Computed values

compound  space group  system  measured  method  remark  result
tetragonal Fe10CoZn (0 0 1) surface  P4/mmm, #123  -  -  r2SCAN meta-GGA  -  surface energy 1.72 J/m2
orthorhombic Zr3Re10N20  Pmma, #51  neutral N vacancy  -  r2SCAN meta-GGA  -  change of the net moment by a vacancy 0.00 μB
rhombohedral SrCaS2  R-3m, #166  -  -  r2SCAN meta-GGA  -  density 3.15 g/cm³; energy above competing phases 13 meV/atom; cohesive energy 4.90 eV/atom
rhombohedral Tl8TiO6  R-3, #148  -  -  r²SCAN+rVV10  -  bulk modulus 30 GPa
hexagonal Ca4Fe6Ni5  P-62m, #189  -  -  r2SCAN meta-GGA  -  shear modulus 27 GPa; Young's modulus 72 GPa
cubic FeNiP6  Pn-3, #201  -  -  r2SCAN meta-GGA  -  bulk modulus 151 GPa
trigonal CeSc2In9(BO3)12  P312, #149  -  -  HSE06 hybrid DFT  -  calculated band gap 2.78 eV
monoclinic K2TiCl4  C2/c, #15  -  -  r²SCAN+U  -  bulk modulus 16 GPa
orthorhombic Y2GaS  Cmcm, #63  -  -  r²SCAN+rVV10  -  shear modulus 56 GPa; Young's modulus 137 GPa
Mg6SnSe8  Fm-3m  interstitial Ag  -  r²SCAN+rVV10  may include the filling of a band  binding energy of one added Ag atom -0.36 eV
NaLiSr4Co16Al12Si4  P4/mmm  -  -  r2SCAN meta-GGA  -  density 4.85 g/cm³; energy above competing phases 31 meV/atom; cohesive energy 4.32 eV/atom; states at Fermi level 0.29 per eV per atom
trigonal CaBe2As2  P-3m1, #164  -  -  r²SCAN+rVV10, from the elastic constants  -  longitudinal sound speed of a polycrystal 6.18 km/s; shear sound speed of a polycrystal 3.74 km/s; Debye temperature from the elastic constants 470 K
monoclinic Cr8TiSn7As8O48  C2, #5  -  -  r²SCAN+U  the magnetic order is undecided  largest atomic moment 2.42 μB; magnetisation 0.00 T; lead of parallel spins over the best other order -1.3 meV per magnetic atom
orthorhombic BeSiP2  Pna21, #33  -  -  r2SCAN meta-GGA  -  formation energy -0.44 eV/atom
Mn2InN  I4/mmm  -  -  r2SCAN meta-GGA  -  magnetic moment 0.00 μB/atom
monoclinic Ba3SrGe2  P21/m, #11  -  -  DFT (PBEsol)  -  bulk modulus 26 GPa
BiW2O6  C2/c  -  -  r2SCAN meta-GGA  -  volume 12.7 Å³/atom
monoclinic LiCaYMg3N4  Pc, #7  -  -  r2SCAN meta-GGA  -  formation energy -1.08 eV/atom
tetragonal MgSnN2  P41212, #92  -  -  r2SCAN meta-GGA  -  density 4.90 g/cm³; energy above competing phases 38 meV/atom; cohesive energy 4.09 eV/atom
tetragonal Zr3Ir  I-42m, #121  -  -  r2SCAN meta-GGA  -  shear modulus 27 GPa; Young's modulus 77 GPa
trigonal ReAu11Bi6Sb12Te6 (0001) surface  P3, #143  -  -  r2SCAN meta-GGA  -  surface energy 0.39 J/m2
chalcopyrite LiInTe2 (1 0 2) surface  I-42d, #122  -  -  r2SCAN meta-GGA  -  surface energy 0.36 J/m2
orthorhombic Pt3Cu6Ge (1 5 1) surface  Cmmm, #65  -  -  the study of a molecule's splitting in DFT (r²SCAN, on a path from the gas that only a learned potential relaxed)  on (151)  barrier to splitting gaseous H2 in r2SCAN 0 eV
orthorhombic Pd5AuSn2  Pbam, #55  -  -  r2SCAN meta-GGA  -  volume 16.4 Å³/atom
monoclinic CuGaSiTe2Se2  C2, #5  -  -  DD-r²SCANH with spin-orbit coupling  -  calculated band gap 1.84 eV
trigonal K3Fe2Co10As36  P-3, #147  -  -  DFT (PBEsol)  -  formation energy -0.38 eV/atom
orthorhombic Rb2MoS4  Pnma, #62  -  -  the study of doping limits (r²SCAN+rVV10, against HSE06's band edges)  -  n-type doping limit below the conduction-band bottom -1.15 eV
tetragonal ZnP2  P41212, #92  -  -  derived from a search for surface states (r²SCAN)  -  share of the crystal's semilocal gap that the face keeps 100 %
rhombohedral Ga5Ti6O16  R-3m, #166  -  -  r2SCAN meta-GGA  -  volume 12.4 Å³/atom
orthorhombic Ca2Ir3Ge5  Ibam, #72  -  -  r2SCAN meta-GGA  -  calculated band gap 0.00 eV
Ta4Mo3S14  R3  -  -  r2SCAN meta-GGA  -  volume 19.7 Å³/atom
orthorhombic CuFeS2  Pna21, #33  -  CuFeS2 (I-42d): density = 4.2 g/cm³  r2SCAN meta-GGA  -  density 4.22 g/cm³; energy above competing phases 6 meV/atom; cohesive energy 4.15 eV/atom